{"compound": "Cr2ZnC", "space_group": "R-3m", "method": "SevenNet-0 (machine-learned potential)", "single-crystal elastic constant C44 [GPa]": 51.68, "Poisson's ratio (Voigt–Reuss–Hill average)": 0.351, "polycrystalline longitudinal sound velocity [km s⁻¹]": 5.881, "polycrystalline transverse sound velocity [km s⁻¹]": 2.816, "Debye temperature (elastic) [K]": 414.4}
{"compound": "B₇PAs₂Sb₄", "space_group": "R3m", "method": "PET-OMAD-S (machine-learned potential)", "single-crystal elastic constant C44 [GPa]": 73.21, "Poisson's ratio (Voigt–Reuss–Hill average)": 0.212, "HV (empirical estimate) [GPa]": 12.42, "polycrystalline longitudinal sound velocity [km s⁻¹]": 6.325, "polycrystalline transverse sound velocity [km s⁻¹]": 3.824, "Debye temperature (elastic) [K]": 502.9}
{"compound": "CdMgS₂", "space_group": "P4/mmm", "system": "in the unit cell of MgCdSe₂", "method": "MACE-MPA-0 (machine-learned potential)", "single-crystal elastic constant C44 [GPa]": 32.41, "Poisson's ratio (Voigt–Reuss–Hill average)": 0.253, "polycrystalline longitudinal sound velocity [km s⁻¹]": 4.145, "polycrystalline transverse sound velocity [km s⁻¹]": 2.383, "Debye temperature (elastic) [K]": 279.3}
{"compound": "CsGeSb", "space_group": "P63mc", "system": "on the lattice of CsSnSb", "method": "MACE-MPA-0 (machine-learned potential)", "single-crystal elastic constant C44 [GPa]": 7.70, "Poisson's ratio (Voigt–Reuss–Hill average)": 0.070, "polycrystalline longitudinal sound velocity [km s⁻¹]": 2.028, "polycrystalline transverse sound velocity [km s⁻¹]": 1.379, "Debye temperature (elastic) [K]": 129.1}
{"compound": "Cu₃V", "space_group": "Fm3̄m", "method": "HSE06", "single-crystal elastic constant C44 [GPa]": 117.3, "Poisson's ratio (Voigt–Reuss–Hill average)": 0.341}
{"compound": "BiGaRbH", "space_group": "P3m1", "method": "MACE-MPA-0 (machine-learned potential)", "single-crystal elastic constant C44 [GPa]": 8.17, "Poisson's ratio (Voigt–Reuss–Hill average)": 0.315, "polycrystalline longitudinal sound velocity [km s⁻¹]": 2.495, "polycrystalline transverse sound velocity [km s⁻¹]": 1.297, "Debye temperature (elastic) [K]": 141.7}
{"compound": "Hg3CdSe2Te2", "space_group": "R3m", "method": "PET-OMat-S (machine-learned potential)", "single-crystal elastic constant C44 [GPa]": 12.08, "Poisson's ratio (Voigt–Reuss–Hill average)": 0.331, "polycrystalline longitudinal sound velocity [km s⁻¹]": 2.812, "polycrystalline transverse sound velocity [km s⁻¹]": 1.413, "Debye temperature (elastic) [K]": 146.1}
{"compound": "Mn₈Ir", "space_group": "I4/mmm", "system": "in the unit cell of IrNi₈", "method": "PBEsol", "single-crystal elastic constant C44 [GPa]": 199.7, "Poisson's ratio (Voigt–Reuss–Hill average)": 0.285, "polycrystalline longitudinal sound velocity [km s⁻¹]": 6.953, "polycrystalline transverse sound velocity [km s⁻¹]": 3.815, "Debye temperature (elastic) [K]": 571.6}